Calculated properties

Compound; Case; Method; Remark; Pair interaction energy at an interatomic distance of 0.6 Å [eV]; Pair interaction energy at an interatomic distance of 0.7 Å [eV]
an isolated pair of neutral F and Re atoms; lowest electronic state found, relative to the separate atoms; scalar-relativistic CCSD(T); not checked against measurements; 530.9; 292.0